According to PBE, PtCdPb (space group P-43m) (remark: doubtful) has an energy relative to the ordered F-43m structure of 35.21 meV per atom.
According to PBE, a two-dimensional (2D) nanosheet of molybdenum trioxide (in-plane uniaxial ε = +1%, ⊥ shortest lattice translation, other dimensions kept constant) has a mean nearest-neighbor separation of 1.766 Å, a distance between the outermost atomic planes of 6.354 Å, a minimum distance from Mo to its nearest neighbors of 1.680 Å and a maximum distance from Mo to its first-shell neighbors of 2.235 Å.
At the PBEsol level, NbW6MoPt4 (space group Pm) (+2% biaxial strain in the (010) plane, other dimensions held) shows an average DOS within approximately ±0.4 eV of the Fermi level of 0.734 states/eV per atom, a ΔE vs. the undeformed cell of 24.34 meV per atom and an avg. in-plane stress (+ = tension) of 12.02 GPa.
At the PBE+U level, Ba3VRh2O9 (space group P6_3/mmc) shows a formation energy per atom of -2.4 eV per atom.
According to SevenNet-0 (machine-learned potential), MgAlCH (space group P4/mmm) (ε = +1.5% along [110], all other strain components zero) (remark: doubtful: it relaxed to a cell whose proportions differ from the given one's by over 8%) has a lowest q = 0 optical phonon frequency ν_opt (minus sign if imaginary) of 177.2 cm⁻¹.
According to PBE+D3(BJ), ZrReS3Te (space group P3m1) (in the unit cell of MoReS3Te) has a calculated electronic band gap of 0.0 eV.
At the MACE-MPA-0 (machine-learned potential) level, ZrNbWC3 (space group P3m1) (remark: without LO-TO splitting) shows a highest Γ-point phonon frequency of 588 cm⁻¹.
At the PBE0@PBE level, cubic Cs3AlF6 (space group Fm-3m) shows a calculated electronic band gap of 9.6 eV.